Simulation summary

Calculations on the (100) surface of IrRh [Pmmn] (12.1 Å film) with HSE06 (remark: doubtful) yield a density of states within about 0.2 eV of the Fermi level of 0.894 states/eV per atom.
With r²SCAN, we obtain for the (110) surface of Mo₅V₄ [I4/mmm] (19.4-Å-thick slab) a density of states within about 0.2 eV of the Fermi level of 0.698 states/eV per atom.
Calculations on Al₂Ga₃N₂Sb₃ [Cm] with r²SCAN yield a density of states within about 0.2 eV of the Fermi level of 0.096 states/eV per atom.
With HSE06+D3(BJ), we obtain for a nanosheet of ordered Hf₀.₅Zr₀.₅S₁.₂₅Te₀.₇₅ [Pm] (3-layer stack) a density of states within about 0.2 eV of the Fermi level of 0.084 states/eV per atom.
Calculations on a (101̄0) slab of AuBi (approximately 12 Å thick, with Sb on the outermost Bi sites) with PBEsol (remark: doubtful) yield a density of states within about 0.2 eV of the Fermi level of 0.423 states/eV per atom.
With LDA, we obtain for the (001) surface of Ag₂Au₃In₂ [C2/m] (12.9-Å-thick slab) a density of states within about 0.2 eV of the Fermi level of 0.308 states/eV per atom.
With HSE06, we obtain for the (010) surface of Ba6Mg5Ag [Cmmm] (9.0 Å film) (remark: doubtful) a density of states within about 0.2 eV of the Fermi level of 0.991 states/eV per atom.
Calculations on VO [P4/nmm] with PBEsol yield a density of states within about 0.2 eV of the Fermi level of 0.763 states/eV per atom and a mean Fermi velocity of 3.376 10⁵ m/s.
Calculations on the (0001) surface of PPt₆Y₂ [R3̄m] (5.7-Å-thick slab) with HSE03 (remark: doubtful) yield a density of states within about 0.2 eV of the Fermi level of 0.284 states/eV per atom.
With HSE06, we obtain for a (001) slab of ordered Ta₀.₈Nb₀.₂C (approximately 9 Å thick, with Hf on the outermost Ta sites) a density of states within about 0.2 eV of the Fermi level of 0.148 states/eV per atom.
Calculations on the (110) surface of FeTa₂V [P4/mmm] (8.7-Å-thick slab) with r²SCAN yield a density of states within about 0.2 eV of the Fermi level of 0.942 states/eV per atom, a spin polarisation near the Fermi level of -9.27 % and a largest spin moment on one atom of 1.651 μB.
With PBEsol, we obtain for the (110) surface of AgAl₃Cu [I4mm] (11.9-Å-thick slab) (remark: doubtful) a density of states within about 0.2 eV of the Fermi level of 0.457 states/eV per atom.
With PBEsol+D3(BJ), we obtain for a (100) slab of BiCaMg (film thickness ~9 Å, plane indexed on the ordered lattice, Ba replacing the outermost Ca atoms) a density of states within about 0.2 eV of the Fermi level of 0.492 states/eV per atom.
With HSE06, we obtain for the (112̄0) surface of Al₂CuNi [R3m] (4.1-Å-thick slab) a density of states within about 0.2 eV of the Fermi level of 0.367 states/eV per atom.
Calculations on the (112̄0) surface of In₂MgRh₃ [P3̄m1] (8.9-Å-thick slab) with MVS yield a density of states within about 0.2 eV of the Fermi level of 0.436 states/eV per atom.
With PBEsol, we obtain for the (112̄0) surface of Au₃InSc₄ [R3̄m] (7.2-Å-thick slab) a density of states within about 0.2 eV of the Fermi level of 0.900 states/eV per atom.